Computed values

AcMg3 in Fm-3m; DFT-PBE; E_f -0.06 eV atom⁻¹
solid solution of 41% Ge in Si grown at 500 °C and containing 10^20 Ga dopant atoms per cm³; VASP (PBEsol); log10 of the free hole concentration p in cm⁻³ 20.00; chemical potential excess over saturation 0.0220 eV